DFT results

| Crystal | Case | Theory | Ge-Ge distance at the transition state (a bond that the reaction forms) [Å] | H-Si distance at the transition state (a bond that the reaction forms) [Å] | Ge-H distance at the transition state (a bond that the reaction breaks) [Å] | Lower bound on the transition state's imaginary frequency [cm-1] |
|---|---|---|---|---|---|---|
| Si(001)-(2×1):H surface with SB steps of the rebonded type, bare only at the reaction site | reaction GeH4(g) → GeH3* + H* (dissociative adsorption; GeH3 goes to the Ge atom and H to the Si atom) at two neighbouring rebonded atoms at a step's foot (bare Si and bare Ge), 4.73 nm² cell | r2SCAN+rVV10 | 3.27 | 1.74 | 1.70 | 62 |